Computed values

[harmonic transition-state theory on r²SCAN+rVV10//rev-vdW-DF2] H transfer to the surface, SiH₃OC(CH₃)(CHC(CH₃)(O))* → SiH₂OC(CH₃)(CHC(CH₃)(O))* + H*, on Mo(110) (remark: the same calculation in rev-vdW-DF2 missed its lab check on barriers; a lower, chelated state may have been missed; it probably has a faster way to split): log10 of the forward rate constant in s⁻¹ at 200 °C = 13.0, log10 of the forward rate constant in s⁻¹ at 300 °C = 13.1, log10 of the forward rate constant in s⁻¹ at 400 °C = 13.1
[harmonic transition-state theory on RPBE//rev-vdW-DF2] CH₃C(O)₂CHC(CH₃)O(ad) → acac(ad) + O(ad) on ruthenium (0001), acac: acetylacetonate: log10 of the forward rate constant in s⁻¹ at 200 °C = 11.1, log10 of the forward rate constant in s⁻¹ at 300 °C = 11.6, log10 of the forward rate constant in s⁻¹ at 400 °C = 11.9, log₁₀(k_−1/s⁻¹), reverse step, per site with θ = 1 for each reacting adsorbate, T = 300 °C = 3.1